Compound  System  Functional  Remark  lg(k_fwd/s⁻¹) at 200 °C  lg(k_fwd/s⁻¹) at 300 °C  lg(k_fwd/s⁻¹) at 400 °C  log₁₀ of the surface reaction probability per collision from the gas phase at 300 °C
the reaction Al(CH3CH(CH2)CH3)3* → Al(CH3CH(CH2)CH3)2* + CH3CH(CH2)CH3* on Al/Sc-terminated Al3Sc(111) precovered with 10.3 Sc per nm²  2.03 nm² cell  harmonic transition-state theory on RPBE//rev-vdW-DF2  the surface itself rearranges; no saddle was found on the path; may be too fast, as any rise to the separated fragments isn't counted  12.5  12.9  13.1  0.0